First-principles data

formula, space group, theory, remark, result
MgCdTe2, Cm, r2SCAN+rVV10 shifted to the HSE06 gap, -, n∞ 2.46; electronic part of the relative permittivity (εel) 6.04; refractive index n (λ = 589 nm) 2.69; double refraction at long wavelengths 0.006; birefringence at 589 nm 0.020; direct absorption onset at α = 1 μm⁻¹ 2.44 eV
Ag2ZnBi, "P4/mmm, No. 123", r2SCAN, "metallic, and in good metals electrons carry most of the heat", ratio of bulk modulus to shear modulus 4.49; speed of sound (longitudinal) 3.11 km s⁻¹; speed of sound (transverse waves) 1.29 km s⁻¹; mean acoustic wave velocity 1.46 km s⁻¹; Debye temperature (ΘD) 160 K; minimum phonon thermal conductivity 0.43 W m-1 K-1
PbInS2Cl, P21/m, r2SCAN+rVV10 shifted to the HSE06 gap, -, calculated optical absorption onset relative to Eg 0.78 eV; direct absorption onset at α = 10 μm⁻¹ 3.58 eV; absorption coefficient at 589 nm from direct transitions 0.00 per μm; ideal solar conversion efficiency of a 0.5 micron thick PV cell without phonon-assisted absorption 3.9 %
C10H6Cd2O10, "C2/c, No. 15", r2SCAN+rVV10, -, effective hole mass along a direction tilted 11° from the c axis 16 mₑ; hole mass along the b-axis 26 mₑ; hole mass 11° off the bc-plane normal 47 mₑ
Fr2NiCl5, P4/mmm, r2SCAN+U+rVV10 shifted to the HSE06 gap, -, n∞ 1.86; electronic part of the relative permittivity (εel) 3.47; refractive index n (λ = 589 nm) 1.87; double refraction at long wavelengths 0.129; birefringence at 589 nm 0.086; direct absorption onset at α = 1 μm⁻¹ 1.84 eV
(H3O)2SnCl6·8H2O, "P2_1/c, No. 14", r2SCAN with spin–orbit coupling, -, VB spin splitting 0.00 meV; linear-in-k valence-band spin-splitting parameter 0.00 eV Å; conduction-band spin splitting 0.00 meV; linear spin-splitting coefficient of the conduction band 0.00 eV Å
MgAlCrS4, "Imma, No. 74", r2SCAN shifted to the HSE06 gap, -, n∞ 2.43; electronic part of the relative permittivity (εel) 5.92; refractive index n (λ = 589 nm) 2.58; double refraction at long wavelengths 0.072; birefringence at 589 nm 0.094; constringence 12
BiInO3, "Pnma, No. 62", r2SCAN, -, mean Bader basin volume V_Bader of Bi 17.5 Å^3; mean Bader basin volume V_Bader of In 11.5 Å^3; mean Bader basin volume V_Bader of O 13.2 Å^3
WCoRu2, "P4/mmm, No. 123", r2SCAN, -, R(450 nm) 67 %; R(550 nm) 68 %; R(633 nm) 69 %; R(650 nm) 69 %
Ba2OS, "R-3m, No. 166", r2SCAN+rVV10, -, EFG Vzz (Ba) 1.77 ×10²¹ V/m²; Ba-site field-gradient asymmetry parameter 0.00; unsigned quadrupole coupling constant (QCC) of Ba 10.1 MHz; highest ν_NQR(Ba) 5.06 MHz; EFG Vzz (O) -0.075 ×10²¹ V/m²; O-site field-gradient asymmetry parameter 0.00
PdPt2B2, "Cc, No. 9", r2SCAN, -, enthalpy of formation -0.2 eV/atom
Rb8AuI4Br3, R-3m, r2SCAN+rVV10, -, Rb–Br nearest-neighbor distance 3.45 Å; Rb–Au nearest-neighbor distance 3.47 Å; Rb–I nearest-neighbor distance 3.61 Å
C8H9F8N4NiSb, P4/nmm, HSE06, -, calculated min. direct gap 3.66 eV; calculated SOC-corrected band gap 3.66 eV
LiPrGe2, "Pnma, No. 62", r2SCAN, -, dip position in the reflection spectrum 500 nm; R_min at the reflectivity dip 44 %
D019 Fe3Ga, -, r2SCAN, -, width of the photon-energy range with hyperbolic dispersion 0.00 eV; average interband contribution to Im(ε) in the 800–2500 nm range 33
SrAg3In6, P21/m, r2SCAN, -, Drude plasma energy ħΩ_p 3.72 eV; root-mean-square Fermi velocity 6.07 ×10⁵ m/s; product of electrical resistivity ρ and carrier mean free path λ 23.5 ×10⁻¹⁶ Ω m²; lowest plasma frequency ωp 3.07 eV; maximum plasma energy ħω_p 4.41 eV; ρλ along the most favorable axis 18.3 ×10⁻¹⁶ Ω m²
MgPdCuAu, "F-43m, No. 216", r2SCAN, -, "ε″ (interband, 3 eV) 6.7; ε″ (interband, 5 eV) 3.9"
Hf3Sb, "I-4, No. 82", r2SCAN, -, density of states at the Fermi level 0.55 per eV per atom
Y3RuAl3Ge2, "P-62m, No. 189", r2SCAN, -, calculated energy band gap 0.0 eV
C2H2Cs2N10, "P2_12_12_1, No. 19", r2SCAN with spin–orbit coupling, -, VB spin splitting 1 meV; conduction-band spin splitting 0.00 meV
CsNaVSe3, "Cmcm, No. 63", r2SCAN+rVV10 shifted to the HSE06 gap, -, calculated optical absorption onset relative to Eg 0.02 eV; direct absorption onset at α = 10 μm⁻¹ 1.61 eV; absorption coefficient at 589 nm from direct transitions 13 per μm; ideal solar conversion efficiency of a 0.5 micron thick PV cell without phonon-assisted absorption 31.3 %
Cs2Mn(CO3)2, "R-3m, No. 166", r2SCAN+U, -, n-type DOS effective mass 2.0 mₑ; electron effective density of states (Nc) at 300 K 6.9e+19 cm^-3; energy of the next same-spin conduction band above the lowest conduction band 0.19 eV; hole eff. mass 2.3 mₑ; effective hole mass for density of states calculations 6.3 mₑ; effective density of states for holes at T = 300 K 4e+20 cm^-3
RbTlSrCl6, "P-31c, No. 163", r2SCAN+rVV10 shifted to the HSE06 gap, -, n∞ 1.70; electronic part of the relative permittivity (εel) 2.89; refractive index n (λ = 589 nm) 1.74; double refraction at long wavelengths 0.014; birefringence at 589 nm 0.015; constringence 23
IrZnSn, "P4/nmm, No. 129", r2SCAN, -, "ε″ (interband, 0.5 eV) 2.4; ε″ (interband, 0.75 eV) 3.1; ε″ (interband, 1 eV) 4.7; ε″ (interband, 1.25 eV) 6.1; ε″ (interband, 1.5 eV) 9.3; ε″ (interband, 2 eV) 15"